First-principles data

Within TASK, SiSn2GeO8 in Cmm2 is found to have a theoretical smallest direct gap of 3.165 eV. Within HSE06@PBE, an isolated sheet of SnS$_2$ (+1.6% uniaxial strain along the shortest lattice vector) is found to have a theoretical smallest direct gap of 2.608 eV.